## dissociation of adsorbed HCOOH into adsorbed HCOO and H on N(CH3)2-precovered Mo(110) (2.7 N(CH3)2 per nm²), in-plane cell area 1.12 nm²
harmonic transition-state theory on RPBE//rev-vdW-DF2 results
log10 of the forward rate constant in s⁻¹ (200 °C): 10.9
log10 of the forward rate constant in s⁻¹ (300 °C): 11.3
log10 of the forward rate constant in s⁻¹ (400 °C): 11.6
log10 of the backward rate constant in s⁻¹ (300 °C, per site at unit coverages): -2.0

## the reaction RhCl(CO)2* → RhCl(CO)* + CO* on Rh(211) precovered with 7.5 NH per nm², 1.07 nm² cell
harmonic transition-state theory on optB88-vdW//rev-vdW-DF2 results
remark: the same calculation in rev-vdW-DF2 missed its lab check on clean surfaces' barriers; the layer rearranges into a higher form than its reference, and a lower one may exist; may be too fast, as any rise to the separated fragments isn't counted
log10 of the reaction probability per collision from the gas (300 °C, if the layer doesn't block it): 0.0

## aqueous-phase reaction of HF2⁻ with SiH(SiH3)2-SiH3 (Si cluster model) that breaks the Si-Si bond, 1 explicit waters beyond the reactants, c(etchant) = 1 mol/L, associative
ωB97M-V/SMD//B3LYP-D4 results
remark: this method missed its lab check; the change with temperature is unreliable; rough, as its top isn't a saddle; with so few waters the barrier may be far off
Gibbs energy barrier at 80 °C (largest rise from the reactants or any minimum reached first): 124.1 kJ/mol
log10 of the Eyring rate per bond in s⁻¹ (80 °C, 1 mol/L of etchant): -5.5

## amorphous Ga-Zn oxide (Ga:Zn = 1:5), Zn atom (neighbours O at 1.87, 1.91, 2.07, 2.15 and 2.46 Å; nearest metal Ga at 2.72 Å; 2.26 Å from the defect) at interstitial H (charge +1; as a hydroxyl; nearest metals Zn at 2.3 Å, Zn at 2.3 Å, Zn at 2.5 Å, Zn at 2.6 Å and Zn at 2.6 Å)
HSE06 ΔSCF on r²SCAN geometries results
remark: not checked against measurements; a learned potential made the glass; without the cell's charged background, about 0.2 eV higher per unit of positive charge
core-level Zn 2p binding-energy shift (relative to its element's mean in the defect-free film): 0.11 eV